substitutional Ru on the Ti site 1.0 Å below the Si-terminated C49-TiSi2(021) surface (axes a < c < b) was studied in rev-vdW-DF2 (remark: the real surface would probably be partly covered by its own adatoms), where its height of Ru above the clean surface's top atoms equals -1.41 Å, its displacement of Ru from the lattice site equals 0.39 Å, its distance from Ru to the nearest Si equals 2.37 Å, its Bader charge of Ru equals -0.80 e and its largest displacement of a host atom equals 0.36 Å.